DFT results

- Sn3N4 in I-43d, #220: r2SCAN+D3(BJ) (remark: doubtful: it includes the strain energy of another functional's geometry) total-energy difference E − E_P31c -2.23 meV per atom